| Formula | System | Method | Remark | Result |
|---|---|---|---|---|
| an isolated pair of neutral Pd and Pb atoms | lowest electronic state found, spin-unrestricted | scalar-relativistic Hartree-Fock | unlike r2SCAN's | net number of unpaired spins at a separation of 0.6 Å 2; net number of unpaired spins at a separation of 1.8 Å 2; net number of unpaired spins at a separation of 2 Å 2; net number of unpaired spins at a separation of 2.2 Å 2; net number of unpaired spins at a separation of 2.4 Å 2 |
| free pair of neutral rhodium and barium atoms | lowest-lying state found, unrestricted orbitals | scalar-relativistic r²SCAN | - | net number of unpaired spins at a separation of 1.4 Å 1; net number of unpaired spins at a separation of 1.5 Å 1; net number of unpaired spins at a separation of 1.6 Å 1; net number of unpaired spins at a separation of 1.8 Å 1; net number of unpaired spins at a separation of 2 Å 1; net number of unpaired spins at a separation of 2.2 Å 1 |